First-principles data

monoclinic barium strontium calcium sulfide (Ba₂SrCaS₄) (P2/m, No. 10), P(S) (next to 3 Ba, 1 Ca and 2 Sr), site fraction 1/16 by DFT-HSE06 (remark: doubtful) => calculated largest gap near E_F 1.221 eV
tetragonal Ga₃N₂P (I4̄m2, No. 119), neutral v(Ga) (next to 2 N and 2 P), 30 atoms per supercell by DFT-r2SCAN => calculated largest gap near E_F 0.494 eV, calculated electronic gap between occupied and empty levels 0.000 eV